Computed values

We ran r²SCAN on an O atom (neighbours Ga at 2.03 Å (which has 5 O), Zn at 2.06 Å (4 O), In at 2.09 Å (5 O), In at 2.32 Å (6 O); 2.78 Å from the defect) at an O vacancy holding one H (charge +1; as H on metal; the missing O was bonded to 1 In, 1 Ga and 2 Zn; nearest metals Ga at 1.9 Å, In at 2.3 Å, Zn at 2.6 Å, Zn at 3.1 Å and In at 3.6 Å) in am-InGaZnO4 (remark: not checked against measurements; a learned potential made the glass; includes a lasting rearrangement of the glass; without the cell's charged background, about 0.2 eV higher per unit of positive charge; with the core hole its sign may differ) and found that its initial-state O 1s binding-energy shift (relative to its element's mean in the defect-free film) is 0.17 eV and its initial-state O 1s binding-energy shift (relative to the same atom without the defect) is 0.58 eV.